{"compound": "MnFe5Co6", "space_group": "Immm, orthorhombic", "method": "r²SCAN", "ΔEf [eV/atom]": -0.23}
{"compound": "wurtzite InAs", "space_group": "P63mc, hexagonal", "experiment": "InAs (zincblende, F-43m): hole mass = 0.41 m_e (300 K)", "method": "G0W0@r2SCAN, with spin-orbit coupling where it matters, averaged at 300 K, over all directions", "average hole effective mass (G0W0) [m₀]": 0.495}